Computed values

| Crystal | Symmetry | Method | Result |
|---|---|---|---|
| La2FeGa10 | I4/mmm | DFT-r2SCAN | mean Bader basin volume V_Bader of La 23.1 Å³; mean Bader basin volume V_Bader of Fe 14.4 Å³; mean Bader basin volume V_Bader of Ga 19.0 Å³ |
| Rb2AgHgCl6 | P21/c, no. 14 | r²SCAN+rVV10 | mean Bader basin volume V_Bader of Rb 28.8 Å³; mean Bader basin volume V_Bader of Ag 16.6 Å³; mean Bader basin volume V_Bader of Hg 19.9 Å³; mean Bader basin volume V_Bader of Cl 31.0 Å³ |
| FrIn3Br8 | P-3m1, no. 164 | r²SCAN+rVV10 | mean Bader basin volume V_Bader of Fr 47.5 Å³; mean Bader basin volume V_Bader of In 23.4 Å³; mean Bader basin volume V_Bader of Br 44.3 Å³ |
| K2RaIrO4 | I-4m2, no. 119 | DFT-r2SCAN | mean Bader basin volume V_Bader of K 18.5 Å³; mean Bader basin volume V_Bader of Ra 27.2 Å³; mean Bader basin volume V_Bader of Ir 20.4 Å³; mean Bader basin volume V_Bader of O 15.3 Å³ |